Computed values

a-SiO$_2$ (4.1 OH/nm²), band of the bend of CH bonded to two C (the 6th highest in wavenumber of 6 such; one mode per cell) at the reacting site after the step O-H* + SiPh(OMe)3 → O-SiPh(OMe)2* + MeOH, cell covering 1.5 square nanometres / DFT-PBEsol (remark: such values missed their lab check in r2SCAN+rVV10; one small patch, and a learned potential made the glass; the product may have lower forms) / harmonic wavenumber 841 cm-1
orthorhombic hafnium oxide (HfO$_2$) (Pca2$_1$, no. 29), H$_\text{i}$–H$_\text{i}$ center, charge 0, C1 symmetry, local vibrational mode: the 3rd highest of 4, mainly a rattling of the whole H2 molecule / PBEsol at r2SCAN's lattice / harmonic wavenumber 963 cm-1
clean 2×1-reconstructed Si(001) surface, band of the bend of SiH bonded to C and two Si (the lower in wavenumber of 2 such; one mode per cell) at the reacting site after the step SiH4(g) → SiH3* + H* (at the two atoms of one dimer (bare Si and bare C)), cell covering 2.4 square nanometres / rev-vdW-DF2 (remark: the product may have lower forms) / harmonic wavenumber 586 cm-1
β-silicon nitride, C$_\text{Si}$–P$_\text{Si}$ center, charge -3, C1 symmetry, local vibrational mode: the 3rd highest of 5 found about its light atoms, in a phonon gap / RPBE at r2SCAN's lattice (remark: its lab check passed, but had no case like this; the defect has a further local mode, which wasn't calculated; further local modes may be missing) / harmonic wavenumber 801 cm-1
hydroxylated α-Al$_2$O$_3$(0001) with a bridging OH density of 15.3 nm⁻², band of the antisymmetric deformation of CH3 bonded to O (mixed with the antisymmetric deformation of CH3 bonded to C; 2 modes per cell) at the reacting site after the step O-H* + Hf(MeCp)2Me(OMe) → O-Hf(MeCp)2(OMe)* + CH4, cell covering 1.4 square nanometres / rev-vdW-DF2 (remark: such values missed their lab check in r2SCAN+rVV10; the product may have lower forms) / harmonic wavenumber (intensity-weighted mean) 1435 cm-1
4H-silicon carbide, point defect B$_\text{Si}$, 4H polytype, charge -1, C3v symmetry, local vibrational mode: the highest of 3, mostly of atoms other than the defect's B, in a phonon gap / PBEsol at r2SCAN's lattice (remark: its lab check passed, but had no case like this) / harmonic wavenumber 713 cm-1
gaseous NiHF⁺, doublet, rearranged, cation of: fluorohydridonickel / ωB97X-D3(BJ) / harmonic wavenumber (mode 1 of 3 in ascending order) 332 cm-1 / harmonic wavenumber (mode 2 of 3 in ascending order) 462 cm-1 / harmonic wavenumber (mode 3 of 3 in ascending order) 3947 cm-1
monoclinic IGZO (InGaZnO$_4$) (P2/m, no. 10), Al$_\text{Ga}$–O$_\text{i}$ center, Ga and Zn ordered in rows, charge +2, C1 symmetry, local vibrational mode: the 4th highest of 5, mostly of atoms other than the defect's O and Al / DFT-r2SCAN (remark: its lab check passed, but had no case like this; may lie within the host's longitudinal optical band) / harmonic wavenumber 734 cm-1
uncovered (0001) face of ruthenium, band of the C-H stretch of CH bonded to two C and Ru (the higher in wavenumber of 2 such; 3 modes per cell) at the reacting site after the step aniline → NHPh* + H* (aniline dissociates at a bond to H), cell covering 1.0 square nanometres / DFT-PBEsol (remark: such values missed their lab check in r2SCAN+rVV10; the product may have lower forms) / harmonic wavenumber (intensity-weighted mean) 3062 cm-1